Computed values

We ran HSE06 on r²SCAN geometries on an O atom (bonded to 2 Ga and 1 Zn; 3.08 Å from the defect) at an O vacancy (charge +2; the missing O was bonded to 2 Ga and 1 Zn; nearest metals Ga at 2.3 Å, Ga at 2.5 Å, Ga at 2.6 Å, Zn at 3.1 Å and Ga at 3.4 Å) in non-crystalline Ga-Zn oxide of metal composition Ga:Zn = 2:1 (remark: such values missed their lab check; a learned potential made the glass) and found that its C_Q(¹⁷O) is -6.26 MHz.